1. Ca4Mg2As2BiSb (Cm), +0.5% uniaxial strain along [001]: SevenNet-0 (machine-learned potential) energy relative to the unstrained cell 0.083 meV/atom, uniaxial stress, positive in tension 0.188 GPa
2. Ru<sub>2</sub>Al<sub>3</sub> (No. 139), +1.5% strain along the [100] axis, no transverse cell relaxation: DFT-r2SCAN energy relative to the unstrained cell 3.189 meV/atom, uniaxial stress, positive in tension 5.142 GPa
3. β-mercuric sulfide, uniaxially strained by -2.4% along [111]: WC energy relative to the unstrained cell 2.902 meV/atom, uniaxial stress, positive in tension -1.437 GPa
4. SrSn3Ti4O12 (Amm2), -1% uniaxial strain along [010]: DFT-r2SCAN energy relative to the unstrained cell 0.526 meV/atom, uniaxial stress, positive in tension -1.306 GPa
5. MnFe<sub>6</sub> (No. 12), uniaxially strained by +1% along [010]: MACE-MPA-0 (machine-learned potential) (remark: not the ground state) energy relative to the unstrained cell 0.470 meV/atom, uniaxial stress, positive in tension 1.190 GPa
6. Ti3Pt2NiSi3 (P3m1), -1% uniaxial strain along [11-20]: DFT-PBEsol energy relative to the unstrained cell 1.073 meV/atom, uniaxial stress, positive in tension -2.059 GPa
7. PtAgCuAl (No. 47), -0.8% equibiaxial strain in (001): PET-MAD-S 1.6 (machine-learned potential) energy relative to the unstrained cell 1.432 meV/atom, mean in-plane stress, positive in tension -1.972 GPa
8. Co<sub>3</sub>Si (No. 194), uniaxially strained by +3% along [0001]: GFN1-xTB (tight binding) energy relative to the unstrained cell 9.235 meV/atom, uniaxial stress, positive in tension 8.513 GPa
9. α-SrSiO3 (C2/c), +2.4% uniaxial strain along [010], other dimensions held: DFT-r2SCAN energy relative to the unstrained cell 2.593 meV/atom, uniaxial stress, positive in tension 2.610 GPa
10. Th<sub>4</sub>N<sub>2</sub>Bi<sub>2</sub>SO (No. 21), +0.5% equibiaxial strain in (100): DFT-PBEsol energy relative to the unstrained cell 0.525 meV/atom, mean in-plane stress, positive in tension 0.830 GPa
11. Ag<sub>6</sub>SnSO<sub>8</sub> (No. 141), +2% biaxial strain in (110), no Poisson relaxation: MACE-MPA-0 (machine-learned potential) energy relative to the unstrained cell 4.114 meV/atom, mean in-plane stress, positive in tension 2.009 GPa
12. RhSbS (No. 31), uniaxially strained by +0.75% along [100]: DFT-r2SCAN energy relative to the unstrained cell 0.427 meV/atom, uniaxial stress, positive in tension 1.024 GPa
13. y-yttrium pyrosilicate, +2% biaxial strain in (001), no Poisson relaxation: PET-OMat-S+D3(BJ) (machine-learned potential) energy relative to the unstrained cell 8.580 meV/atom, mean in-plane stress, positive in tension 5.068 GPa
14. MgMnMo2O8 (P2), +0.5% biaxial strain in the (010) plane: SevenNet-l3i5 (machine-learned potential) energy relative to the unstrained cell 0.374 meV/atom, mean in-plane stress, positive in tension 1.032 GPa
15. BaSrCo<sub>4</sub>P<sub>8</sub> (No. 123), +1% equibiaxial strain in (001): DFT-PBEsol (remark: doubtful) energy relative to the unstrained cell 2.134 meV/atom
16. α-gallium(III) oxide, +1.2% equibiaxial strain in (10-10): MACE-MPA-0 (machine-learned potential) energy relative to the unstrained cell 2.808 meV/atom, mean in-plane stress, positive in tension 3.716 GPa